zirconium diarsenide in Pnma was studied in derived from the RPA on formation and cohesion (on r²SCAN's orbitals), where its heat released on formation per unit weight in the random phase approximation equals 1.122 kJ/g.